At the r2SCAN on HSE06 geometries level, Co on Al's site in wurtzite AlN (P63mc) (charge +1, spin 5/2, about C3v symmetry, nucleus: N with 1 Co at 1.90 Å and 3 Al at 1.92 Å, 1.9 Å from the atom with the most spin, mean of 4 alike) shows a quadrupolar coupling constant CQ for nitrogen-14 of 0.87 MHz and a N↑ − N↓ in the atom's Voronoi cell of 0.375 electrons.